Calculated properties

* SiC [P-6m2, No. 187]: PBE (remark: doubtful: it includes the strain energy of another functional's geometry) structural energy difference relative to the R3m form 1309 meV per atom
* SrTiO3 [Amm2]: MACE-MPA-0 (machine-learned potential) structural energy difference relative to the R3m form 0.17 meV per atom
* ZnS [P6_3/mmc, No. 194]: SevenNet-l3i5 (machine-learned potential) structural energy difference relative to the R3m form 300.1 meV per atom
* CdZnS2 [P3m1, No. 156]: LDA (remark: doubtful: it includes the strain energy of another functional's geometry) structural energy difference relative to the R3m form 1.47 meV per atom
* perovskite CdSnO3: r2SCAN structural energy difference relative to the R3m form -263.9 meV per atom
* NiSe [P4/nmm]: LDA (remark: doubtful: it includes the strain energy of another functional's geometry) structural energy difference relative to the R3m form 94.03 meV per atom
* MgCdTe2 [I-42d, No. 122]: r²SCAN+rVV10 structural energy difference relative to the R3m form 0.00 meV per atom
* MgZnO2 [R-3m]: rigid-ion Morse (force field) structural energy difference relative to the R3m form -117.9 meV per atom
* epsilon-InSe: optB86b-vdW structural energy difference relative to the R3m form 0.34 meV per atom
* SiSn [Pm-3m, No. 221]: GFN1-xTB (tight binding) structural energy difference relative to the R3m form -104.3 meV per atom